Crystal; Functional; ΔE(Pbam − this structure) [eV atom⁻¹]
pyrite-type SiP2; rev-vdW-DF2; 0.018